Within DD-r2SCANH, Rb₂CaI₃Cl (No. 71) is found to have a calculated minimum vertical band gap of 6.502 eV.